Calculated properties

| formula | space group | case | functional | result |
|---|---|---|---|---|
| orthorhombic Hg2BeTe3 | Cmc21 | (100) slab, 19.6 Å thick film | GAM | conduction band minimum below the vacuum level 3.90 eV |
| monoclinic V2Hf2C3 | C2/m | (001) slab, 5.0 Å thick film | GGA-PBEsol | near-Fermi-level density of states (DOS, window half-width ≈ 0.2 eV) 0.961 states/eV per atom |
| tetragonal ZnNiAs | P4/nmm | neutral zinc-on-nickel antisite defect (Zn_Ni), supercell size: 24 atoms | PBEsol+DMFT | largest lasting magnetic moment of any d shell in the paramagnetic regime 0.054 μ_B; maximum short-time (τ = 0) d-shell moment 0.941 μ_B |
| rhombohedral InRh2Ba | R-3m | (10-10) slab, 6.7 Å thick film | LDA | near-Fermi-level density of states (DOS, window half-width ≈ 0.2 eV) 0.979 states/eV per atom |